Calculated properties

With rev-vdW-DF2, we obtain for Pb2Si3C4Ge (space group P3m1, no. 156) a cell length a of 3.197 Å, a c-axis length of 17.10 Å, a mass density of 6.798 g/cc, an avg. NN distance r_NN of 2.077 Å, a minimum first-shell coordination distance d_min of Si of 1.854 Å and a longest Si bond length in the first coordination shell of 1.943 Å.

Calculations on Zn6S5Te (space group Cm) (-1% uniaxial strain along [100]) with PBE yield a cell length a of 20.25 Å, a b of 3.958 Å, a c-axis length of 6.812 Å, a mass density of 4.372 g/cc, an avg. NN distance r_NN of 2.373 Å and a minimum first-shell coordination distance d_min of Zn of 2.325 Å.